First-principles data

| formula | space group | system | functional | remark | result |
|---|---|---|---|---|---|
| gallium zinc oxide (amorphous, 1 Ga per 1 Zn) | - | O atom (bonded to 3 Ga; 2.57 Å from the defect) at interstitial H (charge -1; as H on metal; nearest metals Ga at 1.5 Å, Zn at 2.1 Å, Ga at 2.7 Å, Zn at 2.9 Å and Ga at 3.1 Å) | HSE06 on r2SCAN geometries | such values missed their lab check; a learned potential made the glass; usually not the lowest form at this charge | nuclear quadrupole coupling constant C_Q of ¹⁷O 5.67 MHz |
| amorphous multicomponent oxide with In, Ga and Zn cations in a mole ratio of 5:1:3 | - | O atom (neighbours Zn at 1.92 Å (which has 3 O), In at 2.08 Å (5 O), In at 2.15 Å (5 O), In at 2.57 Å (5 O); 2.55 Å from the defect) at an O vacancy holding one H (charge -1; as H on metal; the missing O was bonded to 4 In; nearest metals In at 1.7 Å, In at 1.8 Å, In at 2.2 Å, In at 2.4 Å and Zn at 3.2 Å) | HSE06 on r2SCAN geometries | such values missed their lab check; a learned potential made the glass; it may ionize in a larger cell; metals trap two of the electrons, and in HSE06 such forms are almost never as stable as charge +1 | nuclear quadrupole coupling constant C_Q of ¹⁷O 2.72 MHz; ηQ 0.19 |
| pristine Ta(110) | - | ordered monolayer of the thiol C11H22S (R-SH → RS* + ½ H2, R = undec-10-enyl), 5.21 molecules per nm², 2 per cell | r2SCAN+rVV10 on rev-vdW-DF2 geometries | not checked against measurements | reaction energy per molecule relative to the uncoated surface and gas-phase molecules (negative = favorable) -3.74 eV; work function of the surface without the monolayer 5.02 eV |
| amorphous In-Ga-Zn oxide (In:Ga:Zn = 1:2:1) | - | O atom (bonded to 2 Ga and 2 Zn; to 2 Ga and 1 Zn without the defect; 2.35 Å from the defect) at an O vacancy with one H 2.4 Å away (charge -1; as H on metal; the missing O was bonded to 3 Ga; the metals nearest to the vacant site are Ga at 1.4 Å, Zn at 2.0 Å, Ga at 2.3 Å, Zn at 3.0 Å and Ga at 3.2 Å) | DFT (r2SCAN) | such values missed their lab check; a learned potential made the glass; metals trap two of the electrons, and in HSE06 such forms are almost never as stable as charge +1 | nuclear quadrupole coupling constant C_Q of ¹⁷O -3.85 MHz; ηQ 0.65 |
| amorphous multicomponent oxide with In, Ga and Zn cations in a mole ratio of 1:4:1 | - | O atom (bonded to 1 In, 1 Ga and 2 Zn; 2.88 Å from the defect) at an O vacancy holding one H (charge -1; as H on metal; the missing O was bonded to 1 In, 1 Ga and 1 Zn; nearest metals Zn at 2.2 Å, Ga at 2.2 Å, In at 2.5 Å, Ga at 2.8 Å and Zn at 3.1 Å) | LAK on r2SCAN geometries | such values missed their lab check; a learned potential made the glass; it may ionize in a larger cell; metals trap two of the electrons, and in HSE06 such forms are almost never as stable as charge +1 | nuclear quadrupole coupling constant C_Q of ¹⁷O 1.86 MHz |
| As vacancy near the interface of In₀.₅Ga₀.₅P strained in-plane to the GaAs(001) lattice | - | 2.1 Å into the GaAs from interface 1, at a site bonded to 4 Ga, Fermi level at the VBM of GaAs, against grey As | DFT (r2SCAN) | one site in one model; not checked against measurements | E_form(q = +3) 3.85 eV; E_form(q = +2) 3.67 eV; E_form(q = +1) 3.25 eV; E_form(q = 0) 3.75 eV; E_form(q = -1) 4.24 eV |
| reaction Mo((CH3)3CN)2(N(CH3)2)2* + H* → Mo((CH3)3CN)2(N(CH3)2)* + HN(CH3)2* on Si-terminated tetragonal MoSi2(112) precovered with 4.8 H per nm² | - | 1.65 nm² cell | rev-vdW-DF2 | this method missed its lab check on clean surfaces' barriers; the surface itself rearranges | activation barrier with respect to the separately adsorbed reactants 1.02 eV |
| monoclinic hafnium oxide | P2₁/c | nearest-neighbor Sn_Hf–C_O pair, on the O site with 4 Hf neighbours at a mean 2.20 Å, net spin 1 μB at charge -1 and 0 μB at charge -2 | hybrid DFT (HSE06) | one charge is never the lowest (negative U); such energies were too low in their lab check | vertical emission energy for radiative electron capture at charge state -1 1.71 eV; E_abs for electron photoemission to the conduction band from q = -2 (vertical) 3.67 eV |
| α-cristobalite SiO2(101) with 4.9 single silanols per nm² | - | band of the Si-O stretch of OH bonded to Si (mixed with the bend of OH bonded to Si; motion of the slab's own bonds; the lower in wavenumber of 2 such; one mode per cell) at the reacting site before the step O-MoOCl3* + H → O-MoOCl2* + HCl (earlier: MoOCl4 binds at O-H and loses Cl as HCl), 1.6 nm² cell | r2SCAN+rVV10 | not checked against measurements; less sure, as it couples to atoms that were held | out-of-plane IR intensity per cell 8.9 km/mol |
| Ir(chd)* → Ir(cyclo[CH₂CHCHCHCHCH])* + H* on Ir(100) | - | chd: 1,3-cyclohexadiene | rev-vdW-DF2 | - | C–H distance in the transition state, breaking bond 1.59 angstrom; magnitude of the imaginary frequency at the transition state in the rigid-slab approximation 687 cm-1; q_ads(TS), net Bader charge -0.05 e; ZPE difference between transition state and initial state -0.21 eV |
| indium zinc oxide (amorphous, 1 In per 2 Zn) | - | In atom (bonded to 5 O; 2.95 Å from the defect) at an O vacancy (charge +2; the missing O was bonded to 2 In and 2 Zn; nearest metals Zn at 2.3 Å, Zn at 2.3 Å, In at 2.7 Å, In at 3.0 Å and Zn at 3.0 Å) | DFT (r2SCAN) | not checked against measurements; a learned potential made the glass; without the cell's charged background, about 0.2 eV higher per unit of positive charge; with the core hole its sign may differ | initial-state ΔBE(In 1s) vs. the In mean in the defect-free film 0.42 eV; In 1s binding energy shift without final-state effects, relative to the same atom in the absence of the defect 0.28 eV |
| (110) face of silicon with F at a coverage of 2.4 nm⁻² substituting for H in an original termination of one H per outermost atom | - | recoil ejection of SiF from the surface, kick along the outward normal to the group SiF as a whole, which has 3 Si-Si bonds to the surface and whose Si lies 1.31 Å below the highest atom, 1.25 nm² cell at 0 K | DFT (r2SCAN) | this method missed its lab check on differences between elements' cohesive energies | unrelaxed removal energy of neutral SiF (all atoms fixed) 6.61 eV |
| amorphous Ga-Zn oxide (Ga:Zn = 5:1) | - | Ga atom (bonded to 4 O; 2.39 Å from the defect) at interstitial H (charge +1; as a hydroxyl; nearest metals Ga at 2.4 Å, Zn at 2.6 Å, Ga at 2.6 Å, Zn at 3.1 Å and Ga at 3.1 Å) | LAK on r2SCAN geometries | such values missed their lab check; a learned potential made the glass; includes a lasting rearrangement of the glass | quadrupole interaction constant C_Q of the ⁷¹Ga nucleus 27.5 MHz |
| hafnon (hafnium silicate) | - | Mg_Si defect | hybrid DFT (HSE06) | - | nearest-neighbour Mg–O distance, charge state +2 1.85 angstrom; Mg displacement from the ideal lattice site, charge state +2 1.67 angstrom; nearest-neighbour Mg–O distance, charge state +1 1.82 angstrom; Mg displacement from the ideal lattice site, charge state +1 1.55 angstrom; nearest-neighbour Mg–O distance, charge state -2 1.84 angstrom; Mg displacement from the ideal lattice site, charge state -2 0.00 angstrom |
| reaction Pt(CH3)3Cp(g) → Pt(s) + 4 C2H2(g) + 3 H2(g) | - | - | RPBE//rev-vdW-DF2 | this method missed its lab check, putting depositions too far uphill | ΔEel for the reaction 8.06 eV; ΔG_rxn (200 °C, each gas at 1 bar) 3.17 eV; ΔG_rxn (300 °C, each gas at 1 bar) 2.34 eV; ΔG_rxn (400 °C, each gas at 1 bar) 1.50 eV |
| Hf | P63/mmc | Zr on Hf's site | RPBE on r2SCAN geometries | not checked against measurements | Zr defect formation energy (reference: elemental bulk Zr) 0.00 eV |
| hydroxylated α-Al2O3(0001), with 15.3 bridging OH per nm² | - | reaction O-Ta(NMe2)4* + H2O → O-Ta(NMe2)3(OH)* + HNMe2 (co-reactant's ligand exchange; following O-H* + Ta(NMe2)5 → O-Ta(NMe2)4* + HNMe2; the grafted Ta is bonded to one O of the surface), 1.37 nm² cell | HSE06-D3(BJ)//r2SCAN+rVV10 | - | position of the reacted slab's lowest empty electronic state relative to E_vac after release of any product gas -0.99 eV |
| S at a regular As–As bond near the interface of Al₂O₃ on In₀.₅Ga₀.₅As(001) with an As-terminated surface | - | 1.2 Å into the In0.5Ga0.5As from interface 1, the upper As-terminated (001) face of In0.5Ga0.5As against Al2O3 | HISS | one site in one model; a metastable level in HSE06; the same calculation in HSE06 missed its lab check | E(-1/-2) − EV, with EV of In₀.₅Ga₀.₅As 0.82 eV |
| gas-phase dissociative electron attachment e⁻ + Ti(MeCp)H3 → Ti(MeCp)H2 + H⁻ | - | - | r2SCAN-D4//ωB97X-D3(BJ) | not checked against measurements | 0 K thermochemical limit for the reaction 1.84 eV |
| TiN | Fm-3m | In on Ti's site, rich limits set by the pure elements or spontaneous vacancies, ignoring other compounds | PBEsol on r2SCAN geometries | not checked against measurements | solution energy of In under Ti-rich conditions, relative to bulk In 5.17 eV; solution energy of In under N-rich conditions, relative to bulk In 2.63 eV |
| single Sn adatom at a close-packed step of Cu(100) | - | - | transition-state theory on RPBE with r2SCAN+rVV10's prefactor | the same calculation in r2SCAN+rVV10 missed its lab check on barriers | rate constant k(25 °C) per path for hops along the step's lower edge 1.1e+09 s⁻¹; rate constant k(100 °C) per path for hops along the step's lower edge 4.9e+09 s⁻¹; rate constant k(250 °C) per path for hops along the step's lower edge 2.7e+10 s⁻¹; rate constant k(400 °C) per path for hops along the step's lower edge 7e+10 s⁻¹ |
| gaseous Fe(acac) | - | name: (acetylacetonato)iron | binary-encounter-Bethe (BEB) theory on G0W0 levels//ωB97X-D3(BJ) | not checked against measurements; a ground state's spin is unsure | total cross section for ionization by electron impact at 50 eV 17.9 Å²; total cross section for ionization by electron impact at 70 eV 19.2 Å²; total cross section for ionization by electron impact at 100 eV 19.1 Å²; total cross section for ionization by electron impact at 200 eV 15.9 Å²; total cross section for ionization by electron impact at 500 eV 9.80 Å²; total cross section for ionization by electron impact at 1000 eV 6.08 Å² |
| Pt on Si's site near the interface of pseudomorphic Si0.75Ge0.25 on Si(001) | - | 2.1 Å into the Si0.75Ge0.25 from interface 1, at a site bonded to 4 Si | TASK | one site in one model | effective correlation energy U_eff at charge state +1 0.16 eV; effective correlation energy U_eff at charge state 0 0.61 eV; effective correlation energy U_eff at charge state -1 0.34 eV |
| zinc-blende GaAs | F-43m | S on As's site next to interstitial H, charge +1, spin 1/2, about C3v symmetry, nucleus: Ga with 1 H at 1.76 Å and 3 As at 2.42 Å, 3.36 Å from the atom with the most spin | hybrid DFT (HSE06) | this charge is never the stable one; the isotropic part lacks core polarization | isotropic hf interaction constant a of ⁶⁹Ga 423 MHz; axial hyperfine coupling constant b of ⁶⁹Ga (with A∥ = a + 2b) 89.1 MHz |